When tetragonal BaRh4Al2P2 (I4/mmm, No. 139) is calculated with r2SCAN, the formation energy from the elements is -1.07 eV per atom.

We ran r2SCAN+rVV10 on orthorhombic Rb4PtBi2 (Immm, No. 71) and found that its formation energy from the elements is -0.26 eV per atom.

When monoclinic thallium metaphosphate (TlPO3) (P21, No. 4) is calculated with r2SCAN+rVV10, the formation energy from the elements is -1.99 eV per atom.

When hexagonal CsPt2Zn (P63/mmc, No. 194) is calculated with PBE, the formation energy from the elements is -0.30 eV per atom.

When Ti2Ir3Au (P4/nmm) is calculated with r2SCAN, the formation energy from the elements is -0.58 eV per atom.

When monoclinic Mn(CN)2 (C2/m, No. 12) is calculated with r2SCAN+rVV10, the formation energy from the elements is 0.29 eV per atom. In the lab, Mn(CN)2 (Pn-3m) shows a formation enthalpy of 60.7 kJ/mol (single crystal, 298 K).

When rhombohedral ordered Mg0.5Zn0.5O (R-3m, No. 166) is calculated with r2SCAN, the formation energy from the elements is -2.27 eV per atom.

When CsPd2Pb2 (I4/mmm) is calculated with r2SCAN, the formation energy from the elements is -0.28 eV per atom.